Calculated properties

VMoN₂ [P3̄m1], +2% uniaxial deformation along [0001]
functional: rSCAN
density of states N(E) averaged over approximately E_F ± 0.2 eV: 0.488 states/eV per atom
mean Fermi velocity ⟨v_F⟩: 4.916 10⁵ m/s

SnGe₉ [Imm2]
functional: PBE+SOC
density of states N(E) averaged over approximately E_F ± 0.2 eV: 0.027 states/eV per atom

LiRhIn2 [Fm-3m]
functional: rSCAN
density of states N(E) averaged over approximately E_F ± 0.2 eV: 0.353 states/eV per atom
mean Fermi velocity ⟨v_F⟩: 9.489 10⁵ m/s

Ni2AuAlSb2 [R3m], -1.2% biaxial strain in the (0001) plane
functional: DFT-PBEsol
density of states N(E) averaged over approximately E_F ± 0.2 eV: 0.395 states/eV per atom
E(ε) − E(0): 1.985 meV per atom
average in-plane stress (σ_xx + σ_yy)/2 (tensile > 0): -1.698 GPa

W, -1.5% equibiaxial strain in (110)
functional: DFT-PBE
density of states N(E) averaged over approximately E_F ± 0.2 eV: 0.449 states/eV per atom
mean Fermi velocity ⟨v_F⟩: 8.413 10⁵ m/s

CrB-type CaSi [Cmcm], at 2 gigapascals
functional: DFT-r2SCAN
density of states N(E) averaged over approximately E_F ± 0.2 eV: 0.378 states/eV per atom

B2 NiMn [Pm3̄m]
functional: DFT-PBE
density of states N(E) averaged over approximately E_F ± 0.2 eV: 0.754 states/eV per atom
degree of spin polarisation around E_F: -60.35 %
largest local magnetic moment (spin contribution): 3.516 Bohr magnetons

Hf₃S₃Te₂Se [P31m], +2% uniaxial deformation along [112̄0]
functional: DFT (LDA)
remark: doubtful
density of states N(E) averaged over approximately E_F ± 0.2 eV: 0.095 states/eV per atom

TiV₄Mo [F4̄3m]
functional: DFT-PBEsol
density of states N(E) averaged over approximately E_F ± 0.2 eV: 1.355 states/eV per atom

MoReS₄, two-dimensional structure, isotropic in-plane strain of -1.6%
functional: DFT-PBEsol
density of states N(E) averaged over approximately E_F ± 0.2 eV: 0.499 states/eV per atom
E(ε) − E(0): 5.588 meV per atom
average in-plane stress (tensile positive): -2.215 N/m

L12 Ni3Pt [Pm-3m]
functional: DFT-PBEsol
density of states N(E) averaged over approximately E_F ± 0.2 eV: 1.581 states/eV per atom
degree of spin polarisation around E_F: -67.81 %
Voigt–Reuss–Hill shear modulus: 104.6 GPa
Young's modulus E in the Hill approximation: 273.3 GPa
elastic tensor component C11: 323.5 GPa
elastic tensor component C12: 192.0 GPa

TiTaSiGe [Pmm2], +2% [010] uniaxial strain, lateral dimensions fixed
functional: DFT (LDA)
density of states N(E) averaged over approximately E_F ± 0.2 eV: 0.561 states/eV per atom

Mo
functional: LAK
density of states N(E) averaged over approximately E_F ± 0.2 eV: 0.536 states/eV per atom
mean Fermi velocity ⟨v_F⟩: 8.227 10⁵ m/s
Voigt–Reuss–Hill shear modulus: 114.7 GPa
Young's modulus E in the Hill approximation: 297.4 GPa
elastic tensor component C11: 451.2 GPa
elastic tensor component C12: 140.3 GPa
experimental value: shear modulus 126 GPa (polycrystal, 293 K), Young's modulus 324 GPa (wire), C11 440.8 GPa (single crystal, 298 K, adiabatic), C12 176 GPa (bcc)

Zr₃Se₄Te₂, two-dimensional structure
functional: rev-vdW-DF2
density of states N(E) averaged over approximately E_F ± 0.2 eV: 0.198 states/eV per atom

ZrSnTe₄, two-dimensional structure, isotropic in-plane strain of +1.6%
functional: DFT-PBEsol
remark: doubtful
density of states N(E) averaged over approximately E_F ± 0.2 eV: 0.329 states/eV per atom

TaCrRu₂N₄ [P3m1]
functional: AM05
remark: doubtful: differences from other cells or methods may come from unequal k-meshes, smearings or other settings
density of states N(E) averaged over approximately E_F ± 0.2 eV: 0.793 states/eV per atom
degree of spin polarisation around E_F: 24.96 %
largest local magnetic moment (spin contribution): 1.268 Bohr magnetons

TiTaO4 [Cmmm], at 7.5 GPa
functional: DFT-PBEsol
density of states N(E) averaged over approximately E_F ± 0.2 eV: 0.581 states/eV per atom
degree of spin polarisation around E_F: 8.99 %
largest local magnetic moment (spin contribution): 0.099 Bohr magnetons

Hf₅CP₄ [R3̄m]
functional: DFT-PBE
density of states N(E) averaged over approximately E_F ± 0.2 eV: 0.346 states/eV per atom

Ti3CN2 [Immm]
functional: DFT-PBE
density of states N(E) averaged over approximately E_F ± 0.2 eV: 0.355 states/eV per atom

Bi2RuFeO6 [R3]
functional: DFT-PBEsol
remark: doubtful: the average over energy may be far from the value at the Fermi level itself, and can even change the other way
density of states N(E) averaged over approximately E_F ± 0.2 eV: 0.675 states/eV per atom
degree of spin polarisation around E_F: 21.79 %

MnRuO3 [R3c], +1% biaxial strain in the (0001) plane
functional: DFT-PBE
density of states N(E) averaged over approximately E_F ± 0.2 eV: 0.406 states/eV per atom
degree of spin polarisation around E_F: 96.95 %
largest local magnetic moment (spin contribution): 3.058 Bohr magnetons
E(ε) − E(0): 1.099 meV per atom
average in-plane stress (σ_xx + σ_yy)/2 (tensile > 0): 1.637 GPa

TiHfCN [P4/mmm], +1.6% [001] uniaxial strain, lateral dimensions fixed
functional: DFT-PBEsol
density of states N(E) averaged over approximately E_F ± 0.2 eV: 0.309 states/eV per atom
mean Fermi velocity ⟨v_F⟩: 6.402 10⁵ m/s
E(ε) − E(0): 5.236 meV per atom
uniaxial stress σ (positive in tension): 9.216 GPa

V₃Fe₃Co₂ [P4̄m2], +1% equibiaxial strain in (001)
functional: DFT (LDA)
density of states N(E) averaged over approximately E_F ± 0.2 eV: 1.095 states/eV per atom
degree of spin polarisation around E_F: -10.37 %
largest local magnetic moment (spin contribution): 2.037 Bohr magnetons
E(ε) − E(0): 1.884 meV per atom
average in-plane stress (σ_xx + σ_yy)/2 (tensile > 0): 2.835 GPa

rock-salt ScP, at 4 gigapascals
functional: rSCAN
density of states N(E) averaged over approximately E_F ± 0.2 eV: 0.109 states/eV per atom